{"formula": "Rh2Ta", "sg": "I41/amd", "xc": "PET-OMat-S (machine-learned potential)", "volume [Å³ per atom]": 15}
{"formula": "TiPd2", "sg": "I4/mmm", "xc": "r2SCAN", "density of states within about 0.2 eV of the Fermi level [states/eV per atom]": 0.626, "mean Fermi velocity [10⁵ m/s]": 3.448}